Simulation summary

[RPBE//r²SCAN+rVV10] Mo(110) with a terrace Cl coverage of 3.6 nm⁻², etch step *MoO2 + *Cl → MoO2Cl(g) (the Mo is an adatom, and takes Cl from the terrace), surface area of 1.12 nm² per cell (remark: not checked against measurements; the open-shell product is less sure): reaction energy (to the separated products) = 3.69 eV, desorption energy of the gaseous product = 3.64 eV, desorption energy of the gaseous product (from its lowest adsorbed form found) = 3.67 eV
[RPBE//rev-vdW-DF2] H2O(a) → OH(a) + H(a) on the Ru(10-15) surface with a preadsorbed oxygen density of 8.9 atoms/nm², in-plane cell area 1.35 nm² (remark: not checked against measurements; the layer rearranges into a higher form than its reference, and a lower one may exist; the search may have missed a lower arrangement of the layer): reaction energy (each species adsorbed separately) = 0.61 eV